DFT results

According to HSE06, BiTl2FeO6 in R3 (remark: not the ground state) has a single-crystal elastic constant C44 of 43.88 GPa, a maximum site-projected spin moment of 4.167 μB, a Poisson's ratio from the Hill-averaged bulk and shear moduli of 0.364, a v_L (polycrystal) of 4.719 km/s, a speed of sound (shear waves, polycrystal) of 2.179 km/s and a Θ_D (elastic) of 306.1 K. According to SevenNet-0 (machine-learned potential), trigonal Co6PtGe4 in P3m1, no. 156 has a single-crystal elastic constant C44 of 22.63 GPa, a Poisson's ratio from the Hill-averaged bulk and shear moduli of 0.426, a v_L (polycrystal) of 4.159 km/s, a speed of sound (shear waves, polycrystal) of 1.489 km/s and a Θ_D (elastic) of 212.0 K. According to PBEsol, cubic TiFe4In in F-43m, no. 216 (remark: doubtful) has a single-crystal elastic constant C44 of 97.60 GPa, a maximum site-projected spin moment of 1.704 μB, a magnetocrystalline anisotropy K per atom (K > 0 for an easy axis) of 0.000 meV per atom, a magnetocrystalline anisotropy energy density (positive for an easy axis) of 0.000 MJ/m³, an orbital moment m_orb of the most strongly magnetic element of 0.044 μB and a Poisson's ratio from the Hill-averaged bulk and shear moduli of 0.289. At the MACE-MPA-0+D3(BJ) (machine-learned potential) level, SrLu2HfO6 in R-3 (on the lattice of SrLa2HfO6) shows a single-crystal elastic constant C44 of 37.81 GPa, a Poisson's ratio from the Hill-averaged bulk and shear moduli of 0.235, a v_L (polycrystal) of 4.462 km/s, a speed of sound (shear waves, polycrystal) of 2.626 km/s and a Θ_D (elastic) of 344.3 K.